[RPBE] S diffusion along the fcc-Cu (001) Σ5 twist grain boundary (remark: the same calculation in r2SCAN missed its lab check; may depend on the cell's width): Em of the S–vacancy complex on Cu sites, ∥ [310] = 0.55 eV, Em of the S interstitial/interstitialcy along [310] = 0.37 eV, Em of the S interstitial/interstitialcy along [-130] = 0.37 eV